Calculated properties

Pt$_{3}$Ta (space group #221)
functional: HSE
density of states N(E) averaged over approximately E$_{F}$ ± 0.2 eV: 0.965 states/eV per atom
average Fermi velocity: 3.183 10⁵ m/s

Sn$_{3}$Ge$_{8}$Si (space group #156)
functional: optB88-vdW
elastic stiffness coefficient c$_{44}$: 26.84 GPa
ν$_{VRH}$: 0.236
H$_{V}$ (empirical estimate): 4.710 GPa
aggregate compressional wave velocity V$_{P}$: 4.268 km/s
transverse elastic wave velocity in the polycrystal: 2.508 km/s
θ$_{D}$ from the mean sound velocity: 276.1 K

RbMg4P2As (space group P4/mmm), +1.2% uniaxial strain along [100]
functional: GGA-PBEsol
ΔE vs. the undeformed cell: 0.886 meV atom⁻¹
uniaxial tensile stress (negative in compression): 0.973 GPa

K$_{2}$TeCl$_{4}$ (space group #139)
functional: LDA
harmonic mean of the directional hole effective masses: 1.947 mₑ
G$_{H}$: 9.67 GPa
Hill-averaged Young's modulus: 24.63 GPa
elastic stiffness coefficient c$_{11}$: 42.77 GPa
elastic stiffness coefficient c$_{12}$: 12.58 GPa